Computed values

| crystal | space group | system | method | remark | result |
|---|---|---|---|---|---|
| amorphous Al2O3 with 7.2 OH per nm² | - | reaction [C6H4N3]* + MoO2Cl2 → Cl* + [C6H4N3]MoO2Cl at a full inhibitor layer of benzotriazole (bound by benzotriazole + OH* → C6H4N3* + H2O; 3.6 per nm²), less one molecule per cell,, 1.11 nm² cell | ωB97M-V//r²SCAN+rVV10 | not checked against measurements; from a constrained structure, not a true saddle; one patch of a glass that a learned potential made; the slab has a lower form | saddle-point energy relative to the isolated reactants 0.49 eV; energy barrier with respect to the adsorbed state 1.82 eV |
| chlorinated monoclinic HfO2(-111) surface with 2.3 terminal and 6.9 bridging Cl atoms per nm² | - | MoOCl4 adsorbed, 1.31 nm² cell | r²SCAN+rVV10 | not checked against measurements; includes the strain of a crowded layer | molecular adsorption energy, E(surface + molecule) − E(surface) − E(molecule) -0.62 eV |
| surface reaction MoO2(NH3)Cl2(ads) → MoO2(HCl)(NH2)Cl(ads) on Mo/N-terminated β-Mo2N(001) | - | - | rev-vdW-DF2 | this method puts whole depositions too far uphill | ΔE_rxn (species adsorbed separately) 1.26 eV |
| PSG with a 1:8 P:Si atomic ratio (modeled as Si32P4O74) | - | one He atom, at one cell's lowest site, centred 3.26 Å from the nearest atom of the undisturbed glass, closest contact He to O 3.26 Å | r²SCAN on r²SCAN+rVV10 geometries | not checked against measurements; the glass is a bond-switching model | solution energy E_sol (gas-phase reference, negative = bound) -0.01 eV |
| CH3C/Rh(111) | - | 1.01 nm² cell | rev-vdW-DF2 | a forced packing, past saturation | average formation energy per adsorbate at a coverage of 10.9 nm⁻², relative to gas-phase CH4 and H2 1.71 eV; average formation energy per adsorbate at a coverage of 11.9 nm⁻², relative to gas-phase CH4 and H2 1.99 eV |
| (OH + H)/Si(100)-(2×1) at one pair per dimer with all OH along the same edge of the row | - | reaction O-H* + MgCp2 → O-Mg(C5H5)* + CpH (first ligand exchange), 1.18 nm² cell | r²SCAN+rVV10 | - | Δμ⊥ per cell (TS minus unreacted surface, positive toward vacuum) -0.25 e Å; Hirshfeld net atomic charge of the reacting hydrogen in the activated complex 0.07 e; Hirshfeld net atomic charge of the reacting magnesium in the activated complex 0.46 e; reaction-induced change in the cell's outward surface dipole, with any gaseous byproduct removed, relative to the surface before the step -0.17 e Å |
| amorphous phase of InGaZnO4 (270 K/ps quench) | - | O atom (bonded to 3 In and 2 Zn at 2.08 to 2.43 Å), defect-free, quenched sample 7 | r²SCAN with semicore states | such values missed their lab check; a learned potential made the glass | nuclear quadrupole coupling constant C_Q of ¹⁷O 1.76 MHz |
| the gas-phase reaction Nb(O)H3 → Nb(O)H2 + H | - | - | a collision-limit estimate on ωB97M-V//PBE0-D3(BJ) | not checked against measurements | common logarithm of an upper bound on the high-pressure-limit rate constant in s⁻¹ at 200 °C -14.4; common logarithm of an upper bound on the high-pressure-limit rate constant in s⁻¹ at 300 °C -8.9; common logarithm of an upper bound on the high-pressure-limit rate constant in s⁻¹ at 400 °C -5.0 |
| bixbyite diindium trioxide | Ia-3, #206 | V(In)-H(i) associate, charge -1, spin 1/2, on the In site with 6 O at a mean 2.19 Å, about C1 symmetry, nucleus: In with 6 O at 2.09 to 2.21 Å, 2.18 Å from the atom with the most spin | r²SCAN on HSE06 geometries | this charge is never the stable one | quadrupolar coupling constant CQ of ¹¹⁵In -158 MHz; site spin magnetisation (Voronoi-cell integration) -0.009 electrons |
| Si(OH)3-NHSi(OH)3 (solvent: water) | - | before any attack on the bond shown by the dash | B3LYP-D4/C-PCM | - | Si–N(leaving group) distance 1.708 angstrom |
| GaMe3 adsorbed on Mo(110), with half a layer of O in threefold hollows (2×1) | - | coverage 0.89 per nm², reacted: split into GaC2H6 (on O) and CH3 (on Mo), 1 Ga-C bond opened | rev-vdW-DF2 | not checked against measurements; other products may be lower | reactive adsorption energy from the gas (negative if exothermic) -1.61 eV |
| an adlayer of atomic Ni on Ni/Si-terminated NiSi(111) | - | 1.16 nm² cell | r²SCAN+rVV10//rev-vdW-DF2 | not checked against measurements | average formation energy per adsorbate with respect to solid Ni, 0.9 adsorbates/nm² -0.51 eV; average formation energy per adsorbate with respect to solid Ni, 2.6 adsorbates/nm² -0.54 eV; average formation energy per adsorbate with respect to solid Ni, 5.2 adsorbates/nm² -0.30 eV; average formation energy per adsorbate with respect to solid Ni, 7.8 adsorbates/nm² -0.21 eV |